Calculated properties

Task: estimate the DFT-PBE result for ordered Sn<sub>0.25</sub>Si<sub>0.25</sub>Ge<sub>0.5</sub>O<sub>2</sub> (P2/m) (applied [001]–[010] shear of +3.38%).
Answer: average nearest-neighbor distance 1.874 angstrom, distance from tin to the closest atom in its first coordination shell 2.000 angstrom and distance from tin to the furthest atom in its first coordination sphere 2.115 angstrom

Q: What does DFT-PBE give for PtNi<sub>3</sub>Si<sub>4</sub> (Pm) (applied [100]–[010] shear of +2.25%)?
A: The average nearest-neighbor distance is 2.317 angstrom, the distance from silicon to the closest atom in its first coordination shell is 2.261 angstrom and the distance from silicon to the furthest atom in its first coordination sphere is 2.805 angstrom.

Q: What does DFT-PBE give for cubic perovskite ZrBaO<sub>3</sub> (-2.25% biaxial strain in (001), no Poisson relaxation)?
A: The average nearest-neighbor distance is 2.251 angstrom, the distance from zirconium to the closest atom in its first coordination shell is 2.070 angstrom and the distance from zirconium to the furthest atom in its first coordination sphere is 2.118 angstrom.

Task: estimate the DFT-PBEsol result for GeTi<sub>3</sub>O<sub>8</sub> (R3m) (+3.6% biaxial strain in (0001), no Poisson relaxation).
Answer: average nearest-neighbor distance 1.814 angstrom, distance from titanium to the closest atom in its first coordination shell 1.822 angstrom and distance from titanium to the furthest atom in its first coordination sphere 1.856 angstrom

Q: What does DFT-PBEsol give for Zr<sub>3</sub>SrBa<sub>2</sub>O<sub>9</sub> (P4/mmm) (lattice fixed to that of Ba<sub>2</sub>SrTi<sub>3</sub>O<sub>9</sub>)?
A: The average nearest-neighbor distance is 2.134 angstrom and the average distance from the Zr site to its 6 nearest neighbors is 1.978 angstrom.

Task: estimate the DFT-PBEsol result for MgLu2TiO6 (P4/mmm) (on the lattice of MgLa2TiO6).
Answer: average nearest-neighbor distance 2.060 angstrom and average distance from the Lu site to its 12 nearest neighbors 2.764 angstrom

Task: estimate the DFT-PBEsol result for Cu2InGaTe4 (I-4) (+3% uniaxial strain along [001], other dimensions held).
Answer: average nearest-neighbor distance 2.618 angstrom, distance from tellurium to the closest atom in its first coordination shell 2.571 angstrom and distance from tellurium to the furthest atom in its first coordination sphere 2.822 angstrom

Q: What does DFT-PBEsol give for a sheet of TlGaSe2?
A: The average nearest-neighbor distance is 2.575 angstrom, the height difference Δz between the highest and lowest atoms is 5.148 angstrom, the cell parameter a is 3.901 angstrom and the average distance from the Tl site to its 4 nearest neighbors is 2.650 angstrom.